DFT results

Formula  Symmetry  Method  Formation energy [eV atom⁻¹]
CaMg₇O₈ (calcium magnesium oxide)  P3m1, no. 156  PBEsol  -2.66
Ba₂CdH₆ (barium cadmium hydride)  P-3m1, no. 164  revTPSS  -0.39